DFT results

Compound	Symmetry	Functional	Remark	Magnetization M [Bohr magnetons per atom]
YMgFe4	F-43m	r2SCAN meta-GGA	-	1.52
Ti₃GeO₈	P2/m	PBE0	-	0.00
Cs3CuS2	R-3c	r2SCAN meta-GGA	-	0.00
Hf2CoCuSn2	P-4m2	r2SCAN meta-GGA	-	0.00
Rh₃Sm	Pm3̄m	r2SCAN meta-GGA	4f moments left out	0.00
LiPd4Au4	I4/mmm	r2SCAN meta-GGA	-	0.00
Fe₈Mn	R3̄	r2SCAN meta-GGA	the magnetic order is undecided	2.76
SiAsS	P1̄	optB86b-vdW	-	0.00
InCuPd₄	C2/m	r2SCAN meta-GGA	-	0.00
La₂N	R3̄m	optB86b-vdW	the magnetic order is undecided	0.09
In₂Au₄La	I4/mmm	r2SCAN meta-GGA	-	0.00
rock-salt InN	Fm-3m	r²SCANh	-	0.00
IrFe	Pm3̄m	r2SCAN meta-GGA	-	0.00
Be₂ZnTe₃	Imm2	r2SCAN meta-GGA	-	0.00
Bi₄As₂Se₃	P3̄m1	r²SCAN+D4	-	0.00
Y₆N₅	C2/m	r2SCAN meta-GGA	-	0.00